First-principles data

Formula  Space group  Theory  Result
AmRbFr2F6  R-3m  r2SCAN meta-GGA  2p orbital population per F atom (occupied states) 5.7; F 2p-band center vs. VBM (occupied states) -4.74 eV
GaRhRuCr  F-43m  r2SCAN meta-GGA  3d orbital population per Cr atom (occupied states) 4.8; occupied Cr 3d band center relative to the Fermi level -2.42 eV; 4d orbital population per Ru atom (occupied states) 7.4; occupied Ru 4d band center relative to the Fermi level -2.78 eV; 4d orbital population per Rh atom (occupied states) 8.3; occupied Rh 4d band center relative to the Fermi level -3.37 eV
Mg2Rh  P-62m  r2SCAN meta-GGA  4d orbital population per Rh atom (occupied states) 9.0; occupied Rh 4d band center relative to the Fermi level -2.02 eV
Pb2Cu3O14N2Se2  Cmc2_1  r²SCAN+U+rVV10  2p orbital population per N atom (occupied states) 1.8; N 2p-band center vs. VBM (occupied states) -8.31 eV; 4p orbital population per Se atom (occupied states) 2.1; Se 4p-band center vs. VBM (occupied states) -5.30 eV; 2p orbital population per O atom (occupied states) 4.8; O 2p-band center vs. VBM (occupied states) -3.43 eV
InYPb2S5  Cmc2_1  r²SCAN+rVV10  5p orbital population per In atom (occupied states) 1.6; 3p orbital population per S atom (occupied states) 4.7; S 3p-band center vs. VBM (occupied states) -2.01 eV
IrGeAs  P2_1/c  r2SCAN meta-GGA  4s orbital population per As atom (occupied states) 1.6; occupied As 4s band center relative to the Fermi level -11.37 eV; 4p orbital population per As atom (occupied states) 3.4; occupied As 4p band center relative to the Fermi level -3.94 eV
PdMoZr2  P4/mmm  r2SCAN meta-GGA  4d orbital population per Zr atom (occupied states) 2.9; occupied Zr 4d band center relative to the Fermi level -2.05 eV; 4d orbital population per Mo atom (occupied states) 5.4; occupied Mo 4d band center relative to the Fermi level -1.58 eV; 4d orbital population per Pd atom (occupied states) 9.2; occupied Pd 4d band center relative to the Fermi level -3.75 eV
LaYAu2Si2  P-3m1  r2SCAN meta-GGA  5d orbital population per La atom (occupied states) 2.1; occupied La 5d band center relative to the Fermi level -2.66 eV; 4f orbital population per La atom (occupied states) 0.2; occupied La 4f band center relative to the Fermi level -1.94 eV; 4d orbital population per Y atom (occupied states) 2.0; occupied Y 4d band center relative to the Fermi level -2.97 eV
ordered BaGe0.5Si0.5  Amm2  r2SCAN meta-GGA  3p orbital population per Si atom (occupied states) 3.5; occupied Si 3p band center relative to the Fermi level -2.20 eV
Mn7V5O16  P21/c  r²SCAN+U  3d orbital population per Mn atom (occupied states) 5.1; Mn 3d-band center vs. VBM (occupied states) -3.62 eV; 3d orbital population per V atom (occupied states) 3.1; V 3d-band center vs. VBM (occupied states) -2.40 eV; 2p orbital population per O atom (occupied states) 5.1; O 2p-band center vs. VBM (occupied states) -4.55 eV
Hf2FeSi2  P4/mbm  r2SCAN meta-GGA  5d orbital population per Hf atom (occupied states) 3.3; occupied Hf 5d band center relative to the Fermi level -2.66 eV; 3d orbital population per Fe atom (occupied states) 6.8; occupied Fe 3d band center relative to the Fermi level -2.28 eV; 3p orbital population per Si atom (occupied states) 3.0; occupied Si 3p band center relative to the Fermi level -3.78 eV
BeEuH4  Pnma  r2SCAN meta-GGA  5d orbital population per Eu atom (occupied states) 1.3; Eu 5d-band center vs. VBM (occupied states) -5.27 eV; 4f orbital population per Eu atom (occupied states) 6.9; Eu 4f-band center vs. VBM (occupied states) -0.20 eV; 1s orbital population per H atom (occupied states) 1.1; H 1s-band center vs. VBM (occupied states) -5.30 eV